Computed values

formula	space group	case	functional	remark	result
orthorhombic Mg2GaPN4	Pmn21	Mg-site Li (Li_Mg)	r²SCAN with HSE06 band edges	further charges may be stable	zero phonon line (electron capture at charge 0) 3.05 eV; relaxation energy (electron capture at charge 0) 0.62 eV; mean phonon energy (electron capture at charge 0) 81 meV; lower bound on the Huang Rhys factor (electron capture at charge 0) 7.6; classical barrier to nonradiative capture (electron capture at charge 0) 2.39 eV; emission peak if radiative (electron capture at charge 0) 2.43 eV
tetragonal BeCdSn2As4	I-4	Cd-site Li (Li_Cd), in the growth regime where the defect forms most readily	r²SCAN+rVV10 with HSE06 band edges	-	formation energy with Fermi level at valence band top (charge 0) 0.68 eV; formation energy with Fermi level at valence band top (charge -1) 0.70 eV
monoclinic Ga2O3	-	Ga-site Fe (Fe_Ga), Wyckoff position 4i (0.34, 0, 0.19)	r²SCAN with HSE06 band edges	-	zero phonon line (electron capture at charge +2) 3.37 eV; relaxation energy (electron capture at charge +2) 0.62 eV; mean phonon energy (electron capture at charge +2) 70 meV; lower bound on the Huang Rhys factor (electron capture at charge +2) 8.8; classical barrier to nonradiative capture (electron capture at charge +2) 3.04 eV; emission peak if radiative (electron capture at charge +2) 2.75 eV
SrAl2Sb2O7	R32	O vacancy, site 18f at -0.0 0.61 0.07	r²SCAN with HSE06 band edges	further charges may be stable	unpaired electrons (charge +2) 0.00; unpaired electrons (charge +1) 1; unpaired electrons (charge 0) 0.00
TaRuSb	F-43m	C on Sb's site, in the growth that favours it most	r²SCAN with HSE06 band edges	-	formation energy with Fermi level in mid gap 5.99 eV
wurtzite GaAs	P63mc	Se on As's site, in the growth that favours it most	r²SCAN with HSE06 band edges	-	formation energy with Fermi level at valence band top (charge +1) -0.16 eV; formation energy with Fermi level at valence band top (charge 0) 1.18 eV; formation energy with Fermi level at valence band top (charge -1) 2.99 eV
hexagonal HfB2	-	B_Hf + Hf_B antisite pair, charge: 0	r2SCAN	-	energy to exchange two nearby atoms 14.59 eV
monoclinic Tl3BSe3	P21/m	Se-site Br (Br_Se), Wyckoff position 4f (0.25, 0.58, 0.17)	HSE06	-	transition level above valence band (+1/0) 1.23 eV; transition level below conduction band (+1/0) 0.00 eV